Simulation summary

Sr3SiO(010) (Pnma) with an In(110) (I4/mmm) overlayer, coincidence cell 2
functional: r2SCAN+rVV10
shortest nearest-neighbour distance across the interface: 2.14 Å
interface dipole potential: 1.92 eV

Fm-3m Au(111) on P31c Si3N4(10-10)
functional: r2SCAN+rVV10
remark: this method failed a lab check: work of separation
interface separation energy: 1.41 J m-2